DFT-r2SCAN run on rhombohedral intermetallic Sr₃Ag₂ [R-3, rhombohedral], point defect Ba_{Sr} (14-fold site), 5.56% Ba doping finished: a-axis length = 9.994 angstrom, cell parameter along the c axis = 18.70 angstrom, avg. dopant–NN distance (14 neighbors) = 3.747 angstrom, change in cell volume per atom = 0.395 %
DFT-HSE06 run on Hf2N2Se [Immm], P substituting for Se, 1 in 5 finished: a-axis length = 3.576 angstrom, cell length b = 4.097 angstrom, cell parameter along the c axis = 11.91 angstrom, avg. dopant–NN distance (4 neighbors) = 2.754 angstrom, change in cell volume per atom = -0.372 %
DFT-PBEsol run on intermetallic FeRh₂Al₈, (001) film, roughly 11 angstroms thick, using the ordered phase's crystallographic axes (remark: not the ground state) finished: a-axis length = 4.038 angstrom, cell length b = 7.352 angstrom, average nearest-neighbor distance ⟨d_NN⟩ = 2.477 angstrom, thickness excluding van der Waals radii = 9.321 angstrom
DFT-r2SCAN run on HfZr2 [P-62m], Ta substituting for Zr (next to 6 Hf and 6 Zr), 1 in 24 finished: a-axis length = 5.575 angstrom, cell parameter along the c axis = 5.116 angstrom, avg. dopant–NN distance (12 neighbors) = 3.154 angstrom, change in cell volume per atom = -0.754 %
DFT-r2SCAN run on Bi2Pt2O7 [Fd-3m], As substituting for Bi, 1 in 8 finished: a-axis length = 10.41 angstrom, avg. dopant–NN distance (8 neighbors) = 2.487 angstrom, change in cell volume per atom = -0.307 %
DFT-r2SCAN run on orthorhombic strontium copper oxide (Sr₂Cu₃O₅) [Cmmm, orthorhombic], point defect Br_{O} (site 1 of 3), 20% Br doping finished: a-axis length = 3.894 angstrom, cell length b = 23.75 angstrom, cell parameter along the c axis = 3.538 angstrom, avg. dopant–NN distance (2 neighbors) = 2.392 angstrom, change in cell volume per atom = 24.08 %
DFT-PBEsol run on TbAgTe2 [P-421m] (remark: not the ground state) finished: a-axis length = 6.943 angstrom, cell parameter along the c axis = 4.713 angstrom, density ρ = 7.631 g/cc, average nearest-neighbor distance ⟨d_NN⟩ = 2.889 angstrom, shortest nearest-neighbor distance = 2.862 angstrom
DFT-r2SCAN run on Pd9Ni2Au [P4/mmm] finished: a-axis length = 3.885 angstrom, cell parameter along the c axis = 11.56 angstrom
DFT-PBEsol run on monoclinic zirconium tantalum molybdenum carbide (Zr₂Ta₂MoC₅) [C2/m, monoclinic] finished: a-axis length = 5.515 angstrom, cell length b = 3.184 angstrom, cell parameter along the c axis = 13.09 angstrom
DFT-r2SCAN run on tetragonal intermetallic MnFePt₄Ga₂ [P4/mmm, tetragonal], point defect Al_{Fe}, on 1 of 4 sublattice sites finished: a-axis length = 3.979 angstrom, cell parameter along the c axis = 7.327 angstrom, avg. dopant–NN distance (12 neighbors) = 2.731 angstrom, change in cell volume per atom = 0.427 %
DFT-r2SCAN run on tetragonal cesium sodium gold fluoride (Cs₂NaAuF₆) [I4/mmm, tetragonal], point defect Cl_{F} (6-fold site), on 1 of 18 sublattice sites finished: a-axis length = 6.123 angstrom, cell parameter along the c axis = 10.07 angstrom, mean dopant–nearest-neighbour distance = 2.219 angstrom, change in cell volume per atom = 3.909 %
DFT-r2SCAN run on cubic francium tungsten fluoride (Fr₂WF₆) [Fm-3m, cubic], point defect Sb_{W}, on 1 of 4 sublattice sites finished: a-axis length = 9.350 angstrom, avg. dopant–NN distance (6 neighbors) = 2.191 angstrom, change in cell volume per atom = 2.700 %
DFT-HSE06 run on hafnium tin selenide (Hf₂SnSe₆), point defect Pb_{Sn} in a sheet, on 1 of 4 sublattice sites finished: a-axis length = 6.596 angstrom, thickness excluding van der Waals radii = 3.185 angstrom, avg. dopant–NN distance (6 neighbors) = 2.799 angstrom, change in the in-plane area per atom = 0.494 %
DFT-r2SCAN run on orthorhombic francium gallium phosphide (FrGaP) [Immm, orthorhombic], point defect Si_{P}, 25% Si doping finished: a-axis length = 3.962 angstrom, cell length b = 9.575 angstrom, cell parameter along the c axis = 11.13 angstrom, avg. dopant–NN distance (2 neighbors) = 2.319 angstrom, change in cell volume per atom = 2.048 %
DFT-HSE06 run on hexagonal barium tin oxide (BaSn₃O₄) [P-62c, hexagonal] finished: a-axis length = 7.710 angstrom, cell parameter along the c axis = 6.072 angstrom
DFT-r2SCAN run on monoclinic hafnium niobium carbide (HfNb₂C₂) [C2/m, monoclinic], substitutional vanadium impurity at the Nb site, on 1 of 14 sublattice sites finished: a-axis length = 5.406 angstrom, cell length b = 9.852 angstrom, cell parameter along the c axis = 3.218 angstrom, avg. dopant–NN distance (4 neighbors) = 2.085 angstrom, change in cell volume per atom = -0.889 %
DFT-r2SCAN run on CsICl6 [R-3m], S substituting for Cl, 1 in 24 finished: a-axis length = 10.06 angstrom, cell parameter along the c axis = 9.029 angstrom, mean dopant–nearest-neighbour distance = 2.489 angstrom, change in cell volume per atom = -0.114 %
DFT-r2SCAN run on Sb4SeTe5 [Imm2] finished: a-axis length = 4.370 angstrom, cell length b = 6.256 angstrom, cell parameter along the c axis = 22.61 angstrom, density ρ = 6.470 g/cc, average nearest-neighbor distance ⟨d_NN⟩ = 3.028 angstrom, shortest nearest-neighbor distance = 2.932 angstrom
DFT-r2SCAN run on tetragonal intermetallic Pt₅Au [P4/mmm, tetragonal] finished: a-axis length = 2.806 angstrom, cell parameter along the c axis = 11.93 angstrom
DFT-r2SCAN run on tetragonal ordered TaW₀.₈Mo₀.₂ [P4/mmm, tetragonal], point defect Hf_{Ta} (site 3 of 3), on 1 of 20 sublattice sites finished: a-axis length = 3.228 angstrom, cell parameter along the c axis = 16.15 angstrom, avg. dopant–NN distance (8 neighbors) = 2.824 angstrom, change in cell volume per atom = 0.392 %
DFT-r2SCAN run on triclinic indium gallium arsenide (InGa₂As₃) [P1, triclinic], point defect Sn_{In}, on 1 of 6 sublattice sites finished: a-axis length = 5.837 angstrom, cell length b = 7.133 angstrom, cell parameter along the c axis = 8.254 angstrom, avg. dopant–NN distance (4 neighbors) = 2.645 angstrom, change in cell volume per atom = 1.201 %
DFT-r2SCAN run on rhombohedral Cs₂RbK₂CuSb₂ [R-3m, rhombohedral] finished: a-axis length = 6.214 angstrom, cell parameter along the c axis = 28.39 angstrom
DFT-HSE06 run on tetragonal Zr₃GeO₈ [I-42m, tetragonal], point defect Si_{O} (4-fold site), on 1 of 16 sublattice sites finished: a-axis length = 5.235 angstrom, cell parameter along the c axis = 10.34 angstrom, mean dopant–nearest-neighbour distance = 1.763 angstrom, change in cell volume per atom = 7.109 %
DFT-r2SCAN run on triclinic intermetallic La₃Rh₂In₃ [P-1, triclinic] finished: a-axis length = 4.849 angstrom, cell length b = 5.181 angstrom, cell parameter along the c axis = 8.775 angstrom